Computed values

Task: estimate the HSE06-D3//r2SCAN+rVV10 result for EtOH adsorbed on Si(111), with one F on each top Si atom (not dissociated, surface concentration 0.87E14 cm-2) (remark: not checked against measurements; an idealized termination).
Answer: adsorption energy, negative when adsorption is favourable -0.31 eV

Task: estimate the HISS result for O interstitial in an amorphous Ga-Zn mixed oxide (Ga:Zn = 1:1 by moles of metal) (where the defect of charge 0 is a peroxide species, first O coordinated to Ga at 1.93 Å and Zn at 2.02 Å, second to Zn at 1.96 and 1.96 Å) (remark: a learned potential made the glass; not checked against measurements, and a related check on crystals missed; a single hole may be bound too weakly; one site in one model; may include the glass's own relaxation).
Answer: defect correlation energy U_eff -0.57 eV

Task: estimate the HSE06 on r2SCAN geometries result for an O atom (of a hydroxyl; neighbours Ga at 1.87 Å (which has 4 O), Zn at 2.10 Å (4 O), Zn at 2.25 Å (4 O); H at 0.986 Å; 0.99 Å from the defect) at interstitial H (charge -1; as a hydroxyl; nearest metals Ga at 2.4 Å, Ga at 2.6 Å, Ga at 2.6 Å, Zn at 2.7 Å and Zn at 2.8 Å) in amorphous In-Ga-Zn oxide (In:Ga:Zn = 1:1:4) (remark: such values missed their lab check; a learned potential made the glass; it may ionize in a larger cell; metals trap two of the electrons, and in HSE06 such forms are almost never as stable as charge +1; includes a lasting rearrangement of the glass).
Answer: oxygen-17 quadrupolar coupling C_Q 5.55 MHz and quadrupolar asymmetry 0.78

Task: estimate the DFT (r2SCAN) result for interstitial C at the coincidence interface of Al-terminated θ-CuAl2(001) with TiN(001) (most favorable segregation site, 1 solute per 0.72 nm², supercell with 1:4 surface cells, rotation angle 0°, in-plane strains in TiN of 0.3% and 0.3%) (remark: an idealized interface, with no sites tried inside the TiN).
Answer: Voronoi volume VV of solute C 11.2 Å3

Task: estimate the RPBE result for a single tungsten adatom on iridium (111) subjected to 1.5% in-plane biaxial compression (remark: not checked against measurements).
Answer: hopping barrier along the easiest diffusion direction 0.626 eV

Q: What does ωB97M-V/SMD//B3LYP-D4 give for HF-mediated Ge–O bond cleavage of GeH3-OH in water (with 3 extra explicit water molecules and 1 M etchant, via an associative route) (remark: this method missed its lab check)?
A: The continuum solvation contribution to ΔG‡ at 25 °C is -27.3 kJ/mol and the thermal contribution to the activation enthalpy (excluding zero-point energy) at 25 °C is -0.7 kJ/mol.

Task: estimate the r2SCAN+rVV10 result for a T-phase (P42/nmc) HfO2 (100) film with 8 layers of metal ions and vacuum on both sides (indexing cell 3.6 Å × 3.6 Å × 5.2 Å, H2O uptake of 4 per 37 Å² per side) (remark: not checked against measurements; it may have no barrier to the lower form; some molecules are loosely bound and turn easily; sensitive to the arrangement of H; only metastable).
Answer: cation interlayer relaxation Δd_2,3 vs. bulk (counted from the higher-E_vac surface) 6.5 %, cation interlayer relaxation Δd_4,5 vs. bulk (counted from the higher-E_vac surface) 3.3 %, cation interlayer relaxation Δd_5,6 vs. bulk (counted from the higher-E_vac surface) -3.3 % and cation interlayer relaxation Δd_6,7 vs. bulk (counted from the higher-E_vac surface) 7.7 %

Task: estimate the hybrid DFT (HSE06) result for the F_O-Fe_Ga complex in beta-Ga2O3 [C2/m] (lowest-energy configuration for each charge state) (remark: not checked against measurements).
Answer: relaxation volume ΔV_rel of the 0 charge state 5.6 Å3